Simulation summary

- Hf4CoSi (space group P4/mcc): r2SCAN shear modulus of elasticity 44 GPa, modulus of elasticity 120 GPa
- PtSnSe (platinum tin selenide) (space group P213): r2SCAN+rVV10 shear modulus of elasticity 63 GPa, modulus of elasticity 161 GPa